Task: estimate the PBEsol on HSE06 geometries result for an oxygen–silicon divacancy in alpha-quartz SiO2 in P3_221 (charge +1, spin 1/2, about C1 symmetry, nucleus: O with 2 Si at 1.71 to 1.72 Å, part of the defect, 2.93 Å from the atom with the most spin) (remark: this charge is never the stable one).
Answer: Fermi contact hyperfine coupling a_iso of ¹⁷O -1.98 MHz, ¹⁷O axial hyperfine parameter b with A∥ = a + 2b -2.69 MHz, electric quadrupole interaction constant eQV_zz/h of O-17 -7.57 MHz and Voronoi spin population of the atom 0.016 electrons

Q: What does DD-PBE0 on HSE06 geometries give for a gallium–oxygen divacancy in monoclinic Ga2O3 (charge 0, spin 1/2, on the Ga site with 4 O at a mean 1.84 Å and the O site with 3 Ga at a mean 1.91 Å, about Cs symmetry, nucleus: O with 4 Ga at 1.89 to 2.14 Å, 2.71 Å from the atom with the most spin, mean of 2 alike)?
A: The Fermi contact hyperfine coupling a_iso of ¹⁷O is -5.41 MHz, the ¹⁷O axial hyperfine parameter b with A∥ = a + 2b is -4.10 MHz, the electric quadrupole interaction constant eQV_zz/h of O-17 is -2.14 MHz and the Voronoi spin population of the atom is 0.021 electrons.

Task: estimate the PBEsol on HSE06 geometries result for N on O's site next to N on O's site in monoclinic HfO2 in P21/c (charge +1, spin 1/2, on the O site with 3 Hf at a mean 2.08 Å and the O site with 3 Hf at a mean 2.08 Å, about C1 symmetry, nucleus: O with 4 Hf at 2.15 to 2.26 Å, 5.03 Å from the atom with the most spin).
Answer: Fermi contact hyperfine coupling a_iso of ¹⁷O -6.41 MHz, ¹⁷O axial hyperfine parameter b with A∥ = a + 2b -1.48 MHz, electric quadrupole interaction constant eQV_zz/h of O-17 -0.84 MHz and Voronoi spin population of the atom 0.010 electrons

Task: estimate the HSE result for interstitial O in HfZrO4 in Pc (polar orthorhombic phase, Hf and Zr in alternate (001) planes, charge +1, spin 1/2, about C1 symmetry, nucleus: O with 1 O at 1.31 Å, 1 Hf at 2.14 Å and 1 Zr at 2.21 Å, part of the defect and with the most spin) (remark: this charge is never the stable one).
Answer: Fermi contact hyperfine coupling a_iso of ¹⁷O -44.5 MHz, ¹⁷O axial hyperfine parameter b with A∥ = a + 2b -89.9 MHz, Voronoi spin population of the atom 0.494 electrons, l = 0 projected spin population in the atom's PAW sphere 0.008 electrons and p-orbital spin population in the atom's PAW sphere 0.427 electrons

Task: estimate the HSE result for In replacing Al in alpha-Al2O3 in R-3c (charge -1, spin 1/2, about C3 symmetry, nucleus: O with 4 Al at 1.80 to 2.03 Å, 4.23 Å from the atom with the most spin, mean of 3 alike) (remark: this charge is never the stable one).
Answer: Fermi contact hyperfine coupling a_iso of ¹⁷O -10.3 MHz, ¹⁷O axial hyperfine parameter b with A∥ = a + 2b -0.66 MHz, Voronoi spin population of the atom 0.005 electrons, l = 0 projected spin population in the atom's PAW sphere 0.001 electrons and p-orbital spin population in the atom's PAW sphere 0.002 electrons

Q: What does HSE give for O on the N site next to a Si vacancy in sinoite (Si2N2O) (charge -2, spin 1/2, about C1 symmetry, nucleus: O with 2 Si at 1.63 to 1.67 Å, 2.63 Å from the atom with the most spin)?
A: The Fermi contact hyperfine coupling a_iso of ¹⁷O is -2.18 MHz, the ¹⁷O axial hyperfine parameter b with A∥ = a + 2b is -2.08 MHz, the electric quadrupole interaction constant eQV_zz/h of O-17 is -5.95 MHz, the electric field gradient asymmetry parameter is 0.12, the Voronoi spin population of the atom is 0.009 electrons and the p-orbital spin population in the atom's PAW sphere is 0.008 electrons.

Q: What does HSE give for Mg replacing Zr in m-ZrO2 (charge -1, spin 1/2, about C1 symmetry, nucleus: O with 1 Mg at 2.18 Å and 2 Zr at 2.20 to 2.25 Å, with the most spin) (remark: this charge is never the stable one)?
A: The Fermi contact hyperfine coupling a_iso of ¹⁷O is -43.7 MHz, the ¹⁷O axial hyperfine parameter b with A∥ = a + 2b is -128 MHz, the electric quadrupole interaction constant eQV_zz/h of O-17 is -15.3 MHz, the electric field gradient asymmetry parameter is 0.08, the Voronoi spin population of the atom is 0.883 electrons and the l = 0 projected spin population in the atom's PAW sphere is 0.012 electrons.

Task: estimate the PBEsol on HSE06 geometries result for Si on Hf's site in HfSiO4 in I41/amd (charge +2, spin 1, about C1 symmetry, nucleus: O with 1 Si at 1.64 Å and 2 Hf at 2.15 to 2.23 Å, 4.46 Å from the atom with the most spin) (remark: a lower, rearranged state exists).
Answer: Fermi contact hyperfine coupling a_iso of ¹⁷O -5.66 MHz, ¹⁷O axial hyperfine parameter b with A∥ = a + 2b -10.0 MHz and Voronoi spin population of the atom 0.126 electrons